First-principles data

- amorphous-phase InGaZnO4, H atom (neighbours In at 1.73 Å (which has 4 O), Ga at 1.89 Å (4 O); nearest O at 2.35 and 2.48 Å) at interstitial H (charge -1; as H on metal; nearest metals In at 1.7 Å, Ga at 1.9 Å, Ga at 2.9 Å, In at 3.4 Å and In at 3.5 Å): DFT-r2SCAN (remark: such values missed their lab check, which had only other elements; a learned potential made the glass; usually not the lowest form at this charge) nuclear quadrupole coupling constant C_Q of ²H 0.093 MHz, electric-field-gradient (EFG) asymmetry η 0.04
- a-Ga-Zn-O (cation ratio Ga:Zn = 2:1), H atom (neighbours Ga at 1.57 Å (which has 3 O); nearest O at 2.66 and 2.73 Å) at an O vacancy holding one H (charge +1; as H on metal; the missing O was bonded to 2 Ga and 2 Zn; nearest metals Ga at 1.8 Å, Zn at 2.1 Å, Ga at 2.4 Å, Zn at 2.6 Å and Ga at 3.4 Å): HSE06 on r²SCAN geometries (remark: such values missed their lab check, which had only other elements; a learned potential made the glass) nuclear quadrupole coupling constant C_Q of ²H 0.078 MHz, electric-field-gradient (EFG) asymmetry η 0.05
- amorphous In-Ga-Zn oxide (In:Ga:Zn = 4:2:3), H atom (neighbours In at 1.89 Å (which has 4 O), In at 2.00 Å (5 O); nearest O at 2.77 and 2.77 Å) at an O vacancy holding one H (charge +1; as H on metal; the missing O was bonded to 2 In and 2 Zn; nearest metals In at 2.0 Å, Zn at 2.2 Å, In at 2.3 Å, Zn at 2.6 Å and In at 3.4 Å): HSE06 on r²SCAN geometries (remark: such values missed their lab check, which had only other elements; a learned potential made the glass) nuclear quadrupole coupling constant C_Q of ²H 0.036 MHz, electric-field-gradient (EFG) asymmetry η 0.85
- amorphous indium gallium zinc oxide with an atomic ratio of In:Ga:Zn = 3:1:1, H atom (neighbours Zn at 1.68 Å (which has 3 O), In at 1.94 Å (5 O); nearest O at 2.19 and 2.50 Å) at interstitial H (charge -1; as H on metal; nearest metals Zn at 1.7 Å, In at 1.9 Å, Zn at 2.5 Å, Ga at 3.0 Å and In at 3.1 Å): DFT-r2SCAN (remark: such values missed their lab check, which had only other elements; a learned potential made the glass; usually not the lowest form at this charge; the sign means little, as η is near 1) nuclear quadrupole coupling constant C_Q of ²H 0.036 MHz, electric-field-gradient (EFG) asymmetry η 0.99
- amorphous indium gallium zinc oxide with an atomic ratio of In:Ga:Zn = 5:1:6, H atom (neighbours Zn at 1.67 Å (which has 3 O), Zn at 1.77 Å (4 O); nearest O at 2.50 and 2.71 Å) at interstitial H (charge -1; as H on metal; nearest metals Zn at 1.7 Å, Zn at 1.8 Å, In at 2.6 Å, In at 2.9 Å and Ga at 3.0 Å): LAK on r²SCAN geometries (remark: such values missed their lab check, which had only other elements; a learned potential made the glass; usually not the lowest form at this charge) nuclear quadrupole coupling constant C_Q of ²H 0.048 MHz, electric-field-gradient (EFG) asymmetry η 0.61
- a-Ga-Zn-O (cation ratio Ga:Zn = 5:1), H atom (neighbours Ga at 1.55 Å (which has 4 O), Ga at 1.86 Å (3 O); nearest O at 2.42 and 2.55 Å) at an O vacancy holding one H (charge -1; as H on metal; the missing O was bonded to 3 Ga; nearest metals Ga at 1.6 Å, Ga at 1.8 Å, Ga at 2.1 Å, Ga at 3.4 Å and Ga at 3.4 Å): HSE06 on r²SCAN geometries (remark: such values missed their lab check, which had only other elements; a learned potential made the glass; metals trap two of the electrons, and in HSE06 such forms are almost never as stable as charge +1) nuclear quadrupole coupling constant C_Q of ²H 0.109 MHz, electric-field-gradient (EFG) asymmetry η 0.03
- a-In-Zn-O (cation ratio In:Zn = 2:1), H atom (of a hydroxyl; nearest O at 0.991 and 1.71 Å; its O has In at 2.13 Å (which has 6 O), In at 2.22 Å (6 O)) at interstitial H (charge -1; as a hydroxyl; nearest metals In at 2.6 Å, Zn at 2.7 Å, In at 2.7 Å, In at 2.7 Å and Zn at 2.8 Å): LAK on r²SCAN geometries (remark: such values missed their lab check, which had only other elements; a learned potential made the glass; it may ionize in a larger cell; metals trap two of the electrons, and in HSE06 such forms are almost never as stable as charge +1) nuclear quadrupole coupling constant C_Q of ²H 0.212 MHz, electric-field-gradient (EFG) asymmetry η 0.01
- a-In-Zn-O (cation ratio In:Zn = 1:2), H atom (of a hydroxyl; nearest O at 0.970 and 2.38 Å; its O has Zn at 2.04 Å (which has 4 O), Zn at 2.06 Å (3 O), Zn at 2.10 Å (5 O)) at interstitial H (charge -1; as a hydroxyl; nearest metals Zn at 2.5 Å, Zn at 2.5 Å, Zn at 2.6 Å, Zn at 2.6 Å and In at 2.7 Å): HSE06 on r²SCAN geometries (remark: such values missed their lab check, which had only other elements; a learned potential made the glass; it may ionize in a larger cell; metals trap two of the electrons, and in HSE06 such forms are almost never as stable as charge +1) nuclear quadrupole coupling constant C_Q of ²H 0.289 MHz, electric-field-gradient (EFG) asymmetry η 0.01
- a-In-Zn-O (cation ratio In:Zn = 1:1), H atom (neighbours Zn at 1.75 Å (which has 3 O), Zn at 1.82 Å (4 O), Zn at 2.17 Å (4 O); nearest O at 2.74 and 2.79 Å) at an O vacancy holding one H (charge +1; as H on metal; the missing O was bonded to 1 In and 3 Zn; nearest metals Zn at 1.9 Å, Zn at 2.0 Å, Zn at 2.2 Å, In at 2.4 Å and Zn at 3.0 Å): HSE06 on r²SCAN geometries (remark: such values missed their lab check, which had only other elements; a learned potential made the glass; the sign means little, as η is near 1) nuclear quadrupole coupling constant C_Q of ²H 0.027 MHz, electric-field-gradient (EFG) asymmetry η 0.90
- amorphous-phase In2O3, H atom (neighbours In at 1.94 Å (which has 5 O), In at 2.03 Å (5 O); nearest O at 2.48 and 2.59 Å) at an O vacancy holding one H (charge +1; as H on metal; the missing O was bonded to 4 In; nearest metals In at 2.0 Å, In at 2.1 Å, In at 2.4 Å, In at 2.4 Å and In at 3.7 Å): LAK on r²SCAN geometries (remark: such values missed their lab check, which had only other elements; a learned potential made the glass) nuclear quadrupole coupling constant C_Q of ²H 0.047 MHz, electric-field-gradient (EFG) asymmetry η 0.16
- amorphous In-Ga-Zn oxide (In:Ga:Zn = 2:2:1), H atom (of a hydroxyl; nearest O at 1.004 and 1.62 Å; its O has Ga at 1.92 Å (which has 5 O), In at 2.29 Å (6 O), In at 2.43 Å (5 O)) at interstitial H (charge -1; as a hydroxyl; nearest metals Ga at 2.4 Å, Zn at 2.6 Å, Zn at 2.6 Å, In at 2.8 Å and Ga at 2.9 Å): DFT-r2SCAN (remark: such values missed their lab check, which had only other elements; a learned potential made the glass; it may ionize in a larger cell; metals trap two of the electrons, and in HSE06 such forms are almost never as stable as charge +1) nuclear quadrupole coupling constant C_Q of ²H 0.188 MHz, electric-field-gradient (EFG) asymmetry η 0.03
- amorphous In-Ga-Zn oxide (In:Ga:Zn = 2:1:1), H atom (neighbours In at 1.86 Å (which has 4 O), Zn at 1.94 Å (3 O), In at 2.28 Å (5 O); nearest O at 2.55 and 2.58 Å) at an O vacancy holding two H (charge 0; as two H on metals; the missing O was bonded to 3 In and 1 Zn; nearest metals In at 2.0 Å, In at 2.2 Å, In at 2.3 Å, Zn at 3.1 Å and Ga at 3.6 Å): LAK on r²SCAN geometries (remark: such values missed their lab check, which had only other elements; a learned potential made the glass) nuclear quadrupole coupling constant C_Q of ²H 0.053 MHz, electric-field-gradient (EFG) asymmetry η 0.29